Computed values

According to HSE06+D3(BJ), 3R-NbS2 has a ΔE_f of -1.26 eV/atom. When NbS2 (phase not stated) is measured, the formation enthalpy is -1.23 eV/atom (298.15 K).

According to TASK, cubic AlVO4 (aluminum vanadium oxide) (space group No. 227) has a hole eff. mass (directional harmonic avg.) of 1.459 m_0.

At the r²SCAN level, tetragonal ordered Ta0.5Nb0.5VCr (space group No. 115) (superlattice with 2/2 periodicity) shows a ΔE_f of -0.04 eV/atom.

According to PBEsol+DMFT, tetragonal Ni-Pt-Au-Zn compound NiPtAuZn (space group No. 123) (superlattice with 2/2 periodicity) has a largest screened d-shell local moment in the paramagnetic phase of 0.480 μ_B, a highest instantaneous on-site magnetic moment of the d electrons of 1.048 μ_B and a m*/m_band of 2.006.

At the SOGGA11 level, tetragonal ordered CoAlSi0.5Ge0.5 (space group No. 99) (superlattice with 1/1 periodicity) shows a spin polarization near the Fermi level of 7.64 %.

According to r²SCAN, hexagonal Ti-Mg-Ga compound TiMgGa (space group No. 194) has an incompressibility of 92 GPa.

According to GGA-PBEsol, tetragonal Ir-Co compound IrCo4 (space group No. 87) (remark: doubtful) has a density of states within about 0.4 eV of the Fermi energy of 1.566 states/eV per atom.

According to SG4, trigonal SnPbMg2Se2Te2 (space group No. 156) (superlattice with 1/1 periodicity) has a hole eff. mass (directional harmonic avg.) of 0.565 m_0.

At the SCAN level, orthorhombic ordered Cd0.5Hg0.5SnSe (space group No. 49) (superlattice with 1/1 periodicity) (remark: doubtful: it includes the strain energy of another functional's geometry) shows a ΔE_f of -0.21 eV/atom.

At the HSE06 level, tetragonal ordered Mg0.5Cd0.5Te0.5Se0.5 (space group No. 123) (superlattice with 1/1 periodicity) (remark: doubtful: it includes the strain energy of another functional's geometry) shows a ΔE_f of -0.77 eV/atom.

According to r²SCAN, orthorhombic LaGaTe2 (lanthanum gallium telluride) (space group No. 31) has a ρ of 6.447 g/cm³, an average distance from each atom to its closest neighbor of 2.955 Å, a lattice parameter a of 4.544 Å, a b of 8.344 Å, a c of 6.301 Å and a ⟨d_NN⟩ for Te of 2.914 Å.

At the r²SCAN level, rhombohedral ordered Na0.5Li0.5CaCl3 (space group No. 146) (superlattice with 2/2 periodicity) shows a hole eff. mass (directional harmonic avg.) of 1.507 m_0.